Simulation summary

1. amorphous SiO2 with 2.1 OSiMe3 and 2.1 OH per nm², C atom (in C4H8O; bonded to 3 H and C) of reacted butanal (turned into C5H11O (with CH3 from the slab, on Si)), coverage 0.69 per nm²: HSE06 ΔSCF on r2SCAN+rVV10 geometries (remark: its lab check passed, but had no case like this; one small patch, and a learned potential made the glass; the surface is metastable, as it has a lower form; other products may be lower) C 1s binding energy (referenced to the vacuum level of the adsorbate-free surface, calibrated to one measured line) 289.51 eV
2. ZrC (zirconium carbide) [Fm$\bar{3}$m], Na diffusion by exchange with a vacancy, Zr-site substitutional–vacancy pair, vacancy also on the Zr site: RPBE on r2SCAN geometries (remark: not checked against measurements) solute–vacancy binding energy (positive = attractive) 3.00 eV
3. HfO$_2$:(Ca,Ta) in the polar Pca2₁ phase, on 6.25% and 12.5% of cation sites respectively, stress-free, Hf$_{26}$Ta$_4$Ca$_2$O$_{64}$ SQS supercell, one configuration: GGA-PBEsol (remark: not checked against measurements) mean high-frequency relative permittivity 5.21
4. amorphous In-Ga-O with In:Ga = 1:1, O atom (neighbours Ga at 1.92 Å (which has 5 O), In at 2.11 Å (5 O), In at 2.23 Å (6 O), In at 2.40 Å (4 O); 2.73 Å from the defect) at an O vacancy (charge 0; the missing O was bonded to 2 In and 1 Ga; nearest metals Ga at 1.6 Å, In at 2.0 Å, In at 2.3 Å, In at 3.6 Å and In at 3.7 Å), 1 eV broadening applied, energy calibrant: measured ZnO peak: r2SCAN with a full core hole (remark: such values missed their lab check; a learned potential made the glass) onset energy of the oxygen K-edge NEXAFS spectrum at the 0.25 Mb level 531.68 eV, normalized first moment of the O K-edge XAS spectrum over 528–548 eV 538.34 eV, O K-edge XANES peak energy (peak 1 of 2) 534.5 eV, position of the 2nd of 2 oxygen K-edge absorption peaks 540.2 eV
5. the reaction CF2C(OH)CHC(CF3)OH* → CF3C(O)CHC(CF2)OH* + H* on Al/Cu-terminated η2-CuAl(001) (axes b < c < a): r2SCAN+rVV10//rev-vdW-DF2 (remark: not checked against measurements) reaction energy with each species adsorbed separately -0.49 eV
6. reactant complex of the gas-phase ligand exchange Rh(EtCp)(CO)2 + AlH3 → RhH(CO)2 + AlH2(EtCp), multiplicity: singlet: r2SCAN-D4//ωB97X-D3(BJ) (remark: not checked against measurements) ΔH_298 with respect to the isolated reactants -74.3 kJ mol⁻¹
7. amorphous In-Ga-Zn oxide (In:Ga:Zn = 2:1:3), O atom (bonded to 1 In and 3 Zn; 3.44 Å from the defect) at an O vacancy (charge +2; the missing O was bonded to 2 In and 2 Zn; nearest metals In at 2.4 Å, In at 2.4 Å, Zn at 2.6 Å, Zn at 3.4 Å and Zn at 3.5 Å): LAK on r2SCAN geometries (remark: such values missed their lab check; a learned potential made the glass) C_Q(¹⁷O) 2.82 MHz
8. monoclinic HfO$_2$ of space group P21/c doped with Y at a 3.12% cation-site fraction and H at a 1.56% anion-site fraction, stress-free, Hf$_{31}$YO$_{63}$H SQS supercell, one configuration: HSE ε$_r$^S (static, mean) 16.8, lowest principal static dielectric constant at constant strain 14.2, intermediate principal value of the clamped static dielectric tensor 17.3, ε$_{max}$^S (static, largest principal value) 18.8
9. amorphous Ga-Zn-O with Ga:Zn = 1:2, Zn atom (bonded to 3 O and 1 H; to 4 O without the defect; 1.68 Å from the defect) at interstitial H (charge -1; as H on metal; nearest metals Zn at 1.6 Å, Zn at 1.7 Å, Zn at 2.9 Å, Zn at 3.1 Å and Ga at 3.2 Å): r²SCAN (remark: such values missed their lab check; a learned potential made the glass; usually not the lowest form at this charge) ⁶⁷Zn NQCC (C_Q) -14.7 MHz, asymmetry η$_Q$ of the quadrupole coupling tensor 0.15
10. amorphous 1:4:1 indium-gallium-zinc oxide, Ga atom (bonded to 4 O; 3.24 Å from the defect) at an O vacancy holding two H (charge +2; as one H on metal and a hydroxyl; the missing O was bonded to 3 Ga and 1 Zn; nearest metals Ga at 1.8 Å, Ga at 2.0 Å, Ga at 2.4 Å, Zn at 2.7 Å and Ga at 3.5 Å): LAK on r2SCAN geometries (remark: such values missed their lab check; a learned potential made the glass) C_Q(⁷¹Ga) 9.0 MHz
11. zinc-blende gallium arsenide [F$\bar{4}$3m], Ir atom occupying a Ga lattice site, total magnetic moment 2 μB for q = 0 and 3 μB for q = -1: HSE (remark: the spin is unsure) acceptor ionization energy (-/0) 0.84 eV, trap depth E$_c$ − E$_t$ (-/0) 0.51 eV
12. reactant complex of the gas-phase oxidative addition IrCp + CH3CH2I → Ir(C2H5)CpI, on the triplet surface: ωB97X-D3(BJ) molar entropy at 298 K and 1 bar referenced to the isolated reactants -165.2 J/(mol K), q$_{Hirshfeld}$ (first reactant fragment) -0.21 e, N$_α$ − N$_β$ on the first reactant fragment 1.83
13. reaction Rh(MeCp)(chd)* → Rh(MeCp)* + chd* on Rh(111) precovered with 7.6 CO per nm², 1.57 nm² cell, chd: 1,3-cyclohexadiene: rev-vdW-DF2 (remark: this method missed its lab check on clean surfaces' barriers; the barrier may be too high, as the path starts above the reactants' lowest state; any barrier to entering the layer is left out) transition-state level on the energy profile, with the gas-phase reactant as zero -0.84 eV
14. amorphous In-Zn-O with In:Zn = 5:1, O atom (neighbours In at 2.14 Å (which has 5 O), In at 2.18 Å (6 O), In at 2.18 Å (6 O), In at 2.37 Å (6 O); 3.35 Å from the defect) at an O vacancy (charge +2; the missing O was bonded to 2 In and 1 Zn; nearest metals Zn at 2.1 Å, In at 2.5 Å, In at 2.5 Å, Zn at 2.6 Å and In at 3.4 Å): LAK ΔSCF on r2SCAN geometries (remark: not checked against measurements; a learned potential made the glass; without the cell's charged background, about 0.2 eV higher per unit of positive charge) O 1s core-level shift (CLS) from the mean O binding energy in the pristine film -0.16 eV
15. O monovacancy near the interface of ZnO(11$\bar{2}$0) capped with amorphous Al$_2$O$_3$, at a depth of 5.3 Å in amorphous Al$_2$O$_3$ from interface 2, 3-fold coordinated by Al: HSE (remark: one site in one model) integrated spin density in charge state +1 1 Bohr magnetons, shortest Al-Al distance across the vacancy in charge state +1 3.16 Å, max. Hirshfeld spin per atom (Al, q = +1) 0.35 Bohr magnetons
16. shorted parallel-plate capacitor made of (0001)-oriented WZ Zn$_{0.67}$Mg$_{0.33}$O and (111)-oriented, nitrogen-terminated HfN electrodes, interface with P oriented into the electrode, 8 cation planes in the film, ordered zigzag chains of minority cations, film's in-plane lattice imposed on NaCl-type HfN, abrupt monodomain model: r2SCAN+rVV10 (remark: not checked against measurements; an electrode reconstructed) interfacial Zn–N contact density (Zn in the film, N in the electrode) 7.3 per nm², shortest contact distance between film Zn and electrode N atoms 2.02 Å, average Zn(film)–N(electrode) contact distance 2.02 Å, interfacial Mg–N contact density (Mg in the film, N in the electrode) 3.7 per nm², shortest contact distance between film Mg and electrode N atoms 2.09 Å, average Mg(film)–N(electrode) contact distance 2.09 Å